SevenNet-l3i5 (machine-learned potential) gives a neutral Ga interstitial in SrAuZn2Ga in I4mm (25-atom cell, from the pure elements) a formation energy of 0.3 eV.